DFT-r2SCAN gives an O atom (bonded to 1 In and 3 Zn; 2.95 Å from the defect) at interstitial H (charge -1; as H on metal; nearest metals Zn at 1.6 Å, Zn at 1.7 Å, Zn at 2.9 Å, In at 2.9 Å and Ga at 3.0 Å) in amorphous In-Ga-Zn oxide (In:Ga:Zn = 5:1:3) (remark: such values missed their lab check; a learned potential made the glass; usually not the lowest form at this charge; the sign means little, as η is near 1) a ¹⁷O quadrupole coupling C_Q (eQV_zz/h) of -1.89 MHz and an EFG asymmetry parameter η of 0.90.
PBEsol ΔSCF on r2SCAN+rVV10 geometries predicts that an O atom (bonded to C) of intact adsorbed CO on clean Si-Co-Si trilayer-terminated CoSi2(111) (surface concentration Γ = 0.91 nm⁻²) (remark: not checked against measurements) has a ΔBE(O 1s) vs. O bonded to C in CO(g) (adsorbate-free surface work function Φ added) of -5.51 eV.
HSE06-D3(BJ)//r2SCAN+rVV10 gives the reaction Mo(CO)6 → Mo(CO)5* + CO at a full inhibitor layer of benzotriazole (bound by benzotriazole + NH2* → C6H4N3* + NH3; 3.4 per nm²), less one molecule per cell, on amorphous Si3N4 film surface with NH2 and NH site densities of 4.3 and 4.3 nm⁻², respectively (surface cell area 1.16 nm²) (remark: not checked against measurements; its edge-sharing tetrahedra may be unusually reactive; one patch of a glass that a learned potential made; the slab has a lower form) a transition-state energy relative to the separated reactants of 0.90 eV, an activation barrier from the adsorbed state of 1.64 eV, a shift of the transition-state energy by the inhibitor, inhibited less uninhibited surface, each at its best site of 0.41 eV, an energy of the adsorbed products relative to the separated reactants of 0.54 eV and an E(separated products) − E(separated reactants) of 0.16 eV.
ωB97M-V//PBE0-D3(BJ) gives the gas-phase reaction GeCl3(O2CH) → GeCl3 + O2CH (remark: not checked against measurements) a bond dissociation energy at 298 K (as an enthalpy) of 370.7 kJ mol⁻¹, a Gibbs energy change on reaction at 298 K and 1 bar of 317 kJ mol⁻¹, a Gibbs energy change on reaction at 500 K and 1 bar of 280 kJ mol⁻¹ and a Gibbs energy change on reaction at 700 K and 1 bar of 243 kJ mol⁻¹.
r2SCAN+rVV10 predicts that MoCl5 adsorbed on bare α-Al2O3(0001) (coverage 0.73 per nm², intact) (remark: partly dissociated, with a bond stretched by over 18%; at best metastable, as a reacted form is lower in r2SCAN+rVV10; a bond of the surface opens) has a distortion energy of the surface on adsorption of 5.22 eV, a molecular deformation energy on adsorption of 2.62 eV, an interaction energy between the deformed adsorbate and the deformed surface of -10.96 eV, a nonlocal dispersion contribution to the adsorption energy of -0.48 eV, a zero-point energy change upon adsorption (ΔZPE) of 0.04 eV and a harmonic wavenumber of the highest-frequency adsorbate mode of 817 cm^-1.
HSE06 on r2SCAN geometries gives a Ga atom (bonded to 4 O; 3.05 Å from the defect) at interstitial H (charge +1; as a hydroxyl; nearest metals In at 2.4 Å, In at 2.6 Å, Ga at 2.9 Å, In at 3.0 Å and Ga at 3.1 Å) in InGaZnO4 in the amorphous phase (remark: such values missed their lab check; a learned potential made the glass) a NQCC C_Q for Ga-71 of -23.8 MHz.
HSE06 on r2SCAN geometries gives an In atom (bonded to 5 O; 3.86 Å from the defect) at an O vacancy holding one H (charge +1; as H on metal; the missing O was bonded to 1 In and 2 Ga; nearest metals Ga at 2.0 Å, In at 2.0 Å, Ga at 2.4 Å, Ga at 3.5 Å and Zn at 3.5 Å) in amorphous In-Ga-Zn-O (In:Ga:Zn = 2:3:1) (remark: such values missed their lab check, which had only other elements; a learned potential made the glass) an indium-115 quadrupolar coupling C_Q of 216 MHz.
r2SCAN-D4//ωB97X-D3(BJ) predicts that the gas-phase dissociative electron attachment e⁻ + AlH2(nPr) → AlH(nPr) + H⁻ (remark: not checked against measurements) has a thermochemical threshold at 0 K of 2.73 eV.